At the r2SCAN+rVV10 level, P-3m1 MgO2H2(0001) on F-43m BeTe(110) shows a work of separation of 0.192 J/m², a shortest distance across of 2.76 Å and an interface dipole of -0.141 eV.
At the r2SCAN+rVV10 level, YLF(112) covered by ruthenium aluminide (110) (remark: this method failed a lab check: a work of adhesion's change between two substrates) shows a work of separation of 0.510 J/m², a work of adhesion (at most twice the metal's surface energy) of 0.506 J/m² and a contact angle of 144 degrees.